## gas-phase TaH(CH₃)₃Cl···BH₃ adduct formed prior to ligand exchange to TaH₂(CH₃)₃ and BH₂Cl, singlet state
ωB97X-D3(BJ) results
Mayer bond index of the additional H–B bond joining the two reactants: 0.66
net Hirshfeld charge on the first reactant moiety: 0.12 e